Computed values

crystal, space group, method, result
hexagonal W4K2O13, "P6, No. 168", DFT-LDA, "maximum longitudinal piezoelectric stress coefficient 7.79 C m⁻²; d_33,max 48.7 pC/N; maximum longitudinal piezoelectric voltage coefficient 66.1 mV m/N; maximum shear piezoelectric coefficient 53.1 pC/N; piezoelectric d coefficient for hydrostatic loading 7.7 pC/N; maximum electromechanical coupling coefficient k_t² 45.6 %"
monoclinic Li2MoO4·H2O, "P2_1, No. 4", GGA-PBEsol, "maximum longitudinal piezoelectric stress coefficient 0.62 C m⁻²; d_33,max 20.5 pC/N; maximum longitudinal piezoelectric voltage coefficient 310.3 mV m/N; maximum shear piezoelectric coefficient 24.4 pC/N; maximum electromechanical coupling coefficient k_t² 17.6 %; minimum principal piezoelectric strain coefficient for a field along the polar axis -9.9 pC/N"
orthorhombic InLa3S6, "Pnn2, No. 34", r²SCAN, "maximum longitudinal piezoelectric stress coefficient 0.79 C m⁻²; d_33,max 7.5 pC/N; maximum longitudinal piezoelectric voltage coefficient 38.3 mV m/N; maximum shear piezoelectric coefficient 7.7 pC/N; piezoelectric d coefficient for hydrostatic loading 7.3 pC/N; maximum electromechanical coupling coefficient k_t² 2.9 %"
orthorhombic WSr2O5, "Pna2_1, No. 33", r²SCAN, "maximum longitudinal piezoelectric stress coefficient 2.70 C m⁻²; d_33,max 29.6 pC/N; maximum longitudinal piezoelectric voltage coefficient 60.4 mV m/N; maximum shear piezoelectric coefficient 78.6 pC/N; piezoelectric d coefficient for hydrostatic loading 38.3 pC/N; maximum electromechanical coupling coefficient k_t² 9.5 %"
hexagonal SnNaF3, "P6_3mc, No. 186", GGA-PBEsol, "maximum longitudinal piezoelectric stress coefficient 0.53 C m⁻²; d_33,max 27.4 pC/N; maximum longitudinal piezoelectric voltage coefficient 450.8 mV m/N; maximum shear piezoelectric coefficient 59.6 pC/N; piezoelectric d coefficient for hydrostatic loading 20.1 pC/N; maximum electromechanical coupling coefficient k_t² 20.3 %"
monoclinic CaLi2SiO4, "Pc, No. 7", GGA-PBEsol, "maximum longitudinal piezoelectric stress coefficient 1.19 C m⁻²; d_33,max 23.5 pC/N; maximum longitudinal piezoelectric voltage coefficient 224.9 mV m/N; maximum shear piezoelectric coefficient 46.9 pC/N; piezoelectric d coefficient for hydrostatic loading 9.5 pC/N; maximum electromechanical coupling coefficient k_t² 15.1 %"
orthorhombic Na2HPO4, "Pmn2_1, No. 31", GGA-PBEsol, "maximum longitudinal piezoelectric stress coefficient 0.88 C m⁻²; d_33,max 10.3 pC/N; maximum longitudinal piezoelectric voltage coefficient 167.9 mV m/N; maximum shear piezoelectric coefficient 12.1 pC/N; piezoelectric d coefficient for hydrostatic loading 3.2 pC/N; maximum electromechanical coupling coefficient k_t² 12.9 %"
rhombohedral SnKF3, "R3c, No. 161", GGA-PBEsol, "maximum longitudinal piezoelectric stress coefficient 0.77 C m⁻²; piezoelectric d coefficient for hydrostatic loading 19.7 pC/N; maximum electromechanical coupling coefficient k_t² 32.7 %; minimum principal piezoelectric strain coefficient for a field along the polar axis -2.0 pC/N; maximum thickness-shear electromechanical coupling coefficient k² 57.5 %; largest transverse piezoelectric stress coefficient e31,f of a film clamped in plane 1.28 C m⁻²"